First-principles data

Al4Sb3P (space group P-43m)
functional: GW (G0W0@r²SCAN)
calculated widest DOS gap near the Fermi level E_F: 1.246 eV
calculated gap between the highest occupied and lowest unoccupied levels: 1.246 eV

β-TcCl3, neutral chlorine-on-technetium antisite (Cl_Tc), 32-atom host supercell
functional: r²SCAN+SOC
density of states N(E) averaged over approximately E_F ± 0.4 eV: 0.647 states/eV per atom

TiCu5 (space group F-43m), neutral missing titanium atom (V_Ti), 24-atom host supercell
functional: DFT (LDA)
remark: doubtful: the average over energy may be far from the value at the Fermi level itself, and can even change the other way
density of states N(E) averaged over approximately E_F ± 0.4 eV: 0.595 states/eV per atom

SnGe2(001) slab (space group I4_1/amd), film thickness: 9.0 Å, termination: H
functional: hybrid DFT (HSE06)
calculated bandgap: 1.10 eV

SnPt2S2Se4 (space group Cm), neutral missing selenium atom (V_Se) (site 2 of 4), 36-atom host supercell
functional: r²SCAN+D3(BJ)
average displacement of first-nearest-neighbor atoms away from the defect site: 0.053 Å
largest displacement of a host atom: 0.184 Å

Zr3AgZn2 (space group P4/mmm), niobium-for-zirconium substitution (Nb_Zr) (13-fold site), substituted fraction x = 1/12
functional: PET-OMat-S (machine-learned potential)
substitution energy: 0.66 eV

MgScPt4Si2 (space group Amm2), neutral Si vacancy (6-fold site), 24-atom cell, from the pure elements
functional: hybrid DFT (HSE06)
remark: doubtful: it includes the strain energy of another functional's geometry
defect formation energy: 2.64 eV

Ag2PdCoF6 (space group P-1)
functional: DFT (r2SCAN)
formation enthalpy: -1.57 eV per atom

Cs2LiAgCl4 (space group P4mm)
functional: N12
median optical transition energy: 9.687 eV

Zr2TiN2 (space group C2/m)
functional: DFT (r2SCAN)
avg. distance from Zr to its 4 NNs: 2.295 Å

LaCr4Se8 (space group R-3m), vanadium-for-chromium substitution (site 2 of 2), substituted fraction x = 1/8
functional: DFT (r2SCAN)
density of states N(E) averaged over approximately E_F ± 0.4 eV: 0.270 states/eV per atom
degree of spin polarisation around E_F: 73.71 %
cell spin magnetic moment: 21.09 μB
maximum spin magnetic moment on a single atom: 3.075 μB

Sn2TiO4 (space group P4_2/mbc), tantalum-for-titanium substitution (Ta_Ti), substituted fraction x = 1/4
functional: DFT (r2SCAN)
maximum spin magnetic moment on a single atom: 0.472 μB

Cu5Al(10-10) slab (space group P-62m), film thickness 3.8 Å
functional: PET-OMAD-S (machine-learned potential)
surface energy γ: 1.91 J/m²

CuSn2(001) slab (space group Pnma), film thickness 11.7 Å
functional: hybrid DFT (HSE06)
remark: doubtful: it includes the strain energy of another functional's geometry
surface energy γ: 0.45 J/m²

Ta2W(11-20) slab (space group P-3m1), film thickness 9.1 Å
functional: DFT (r2SCAN)
calculated bandgap: 0.00 eV

Sr2GeO4 (space group I4/mmm), neutral interstitial strontium (Sr_i), 35-atom supercell, elemental reference states
functional: hybrid DFT (HSE06)
remark: doubtful
defect formation energy: 6.09 eV

CaPbSn2O6 (space group Amm2), neutral lead-on-tin antisite (Pb_Sn), 30-atom supercell, elemental reference states
functional: DFT (r2SCAN)
defect formation energy: 2.67 eV

Hf2V3Fe (space group R-3m), neutral hafnium-on-iron antisite (Hf_Fe), 24-atom supercell, elemental reference states
functional: DFT (r2SCAN)
defect formation energy: 1.82 eV

YBiO4 (space group I41/amd)
functional: M08-SO
calculated bandgap: 5.53 eV

Pt5SSe4Te5 (space group P3m1), neutral missing tellurium atom (V_Te) (site 4 of 5), 45-atom host supercell
functional: r²SCAN+rVV10
average displacement of first-nearest-neighbor atoms away from the defect site: -0.030 Å
largest displacement of a host atom: 0.108 Å

Cd2Ir2AlSn3 (space group Cm)
functional: SOGGA
formation enthalpy: -0.26 eV per atom

Y4CuZn2Ga(11-20) slab (space group R-3m), film thickness 12.4 Å
functional: DFT (LDA)
work function φ: 3.74 eV

In2Ga4N5As (space group P3), neutral missing nitrogen atom (V_N) (next to 3 Ga and 1 In), 36-atom supercell, elemental reference states
functional: SevenNet-l3i5+D3(BJ) (machine-learned potential)
defect formation energy: 2.27 eV

Ti4In2C(001) slab (space group I4_1/amd), film thickness 6.4 Å
functional: DFT (PBEsol)
work function φ: 3.90 eV